Simulation summary

monoclinic HfO2 (P21/c), ruthenium in an interstitial position (Ru_i), net spin 1 μB at charge +1 and 0 μB at charge 0; r2SCAN (remark: such barriers missed their lab check, and real ones can be far lower); classical capture barrier from the configuration-coordinate curves (electron capture at charge +1): 0.15 eV; Marcus capture barrier (electron capture at charge +1): 0.11 eV
hexagonal La2O3 (P-3m1), Zr on La's site, net spin 0 μB at charge +1 and 1 μB at charge 0, in a metastable form at charge +1; DD-r2SCAN (remark: from an extrapolated curve; such barriers missed their lab check, and real ones can be far lower); classical capture barrier from the configuration-coordinate curves (electron capture at charge +1): 0.02 eV; Marcus capture barrier (electron capture at charge +1): 0.03 eV
alpha-Al2O3, substitutional osmium on the aluminum site (Os_Al), net spin 3 μB at charge +2 and 2 μB at charge +1; r2SCAN (remark: such barriers missed their lab check, and real ones can be far lower); classical capture barrier from the configuration-coordinate curves (hole capture at charge +1): 0.13 eV; Marcus capture barrier (hole capture at charge +1): 0.12 eV
alpha-quartz SiO2 (P3221), substitutional palladium on the silicon site (Pd_Si), net spin 2 μB at charge 0 and 1 μB at charge -1, in a metastable form at charge 0; HISS (remark: a lower state was found; such barriers missed their lab check, and real ones can be far lower); classical capture barrier from the configuration-coordinate curves (hole capture at charge -1): 1.34 eV; Marcus capture barrier (hole capture at charge -1): 0.91 eV
wurtzite GaN, substitutional potassium on the gallium site (K_Ga), net spin 2 μB at charge 0 and 1 μB at charge -1; r2SCAN (remark: the spin is unsure; such barriers missed their lab check, and real ones can be far lower); classical capture barrier from the configuration-coordinate curves (electron capture at charge 0): 2.43 eV; Marcus capture barrier (electron capture at charge 0): 1.30 eV; Marcus capture barrier (hole capture at charge -1): 0.11 eV
diamond cubic Si (Fd-3m), interstitial Ta, net spin 3 μB at charge +2 and 2 μB at charge +1; DD-r2SCAN (remark: the spin is unsure; from an extrapolated curve; such barriers missed their lab check, and real ones can be far lower); classical capture barrier from the configuration-coordinate curves (electron capture at charge +2): 1.79 eV
4H-SiC (P63mc), N on C's site next to interstitial H, on the quasi-cubic site of C, net spin 0 μB at charge +2 and 1 μB at charge +1; DD-r2SCAN (remark: a lower electronic state was found; it has rearranged away from the named sites; one charge is never the lowest (negative U); the pair isn't bound at some charges; one vibration describes it poorly; from an extrapolated curve; such barriers missed their lab check, and real ones can be far lower); classical capture barrier from the configuration-coordinate curves (electron capture at charge +2): 0.01 eV; Marcus capture barrier (electron capture at charge +2): 0.06 eV; Marcus capture barrier (hole capture at charge +1): 0.00 eV
β-Si3N4, substitutional arsenic on the nitrogen site (As_N), on the N site with 3 Si neighbours at a mean 1.74 Å, net spin 1 μB at charge -1 and 0 μB at charge -2, in a metastable form at charge -2; DD-r2SCAN (remark: one charge is never the lowest (negative U); such barriers missed their lab check, and real ones can be far lower); classical capture barrier from the configuration-coordinate curves (electron capture at charge -1): 0.04 eV; Marcus capture barrier (electron capture at charge -1): 0.05 eV; Marcus capture barrier (hole capture at charge -2): 2.42 eV
InGaZnO4 (P2/m), substitutional selenium on the oxygen site (Se_O), with its cations ordered, on the O site with 2 Ga + 2 Zn neighbours at a mean 2.03 Å, net spin 1 μB at charge +1 and 0 μB at charge 0, in a metastable form at charge 0; HISS (remark: one charge is never the lowest (negative U); such barriers missed their lab check, and real ones can be far lower); classical capture barrier from the configuration-coordinate curves (electron capture at charge +1): 0.55 eV; Marcus capture barrier (electron capture at charge +1): 0.67 eV; classical capture barrier from the configuration-coordinate curves (hole capture at charge 0): 0.26 eV; Marcus capture barrier (hole capture at charge 0): 0.17 eV
zinc-blende GaAs, iridium in an interstitial position (Ir_i), net spin 1 μB at charge +2 and 2 μB at charge +1; DD-r2SCAN (remark: the spin is unsure; such barriers missed their lab check, and real ones can be far lower); classical capture barrier from the configuration-coordinate curves (electron capture at charge +2): 2.48 eV; Marcus capture barrier (hole capture at charge +1): 0.02 eV
hafnon (HfSiO4), hafnium monovacancy (V_Hf), net spin 1 μB at charge -1 and 0 μB at charge -2; DD-r2SCAN (remark: one charge is never the lowest (negative U); the carrier changes its orbital on the way; from an extrapolated curve; such barriers missed their lab check, and real ones can be far lower); classical capture barrier from the configuration-coordinate curves (hole capture at charge -2): 0.14 eV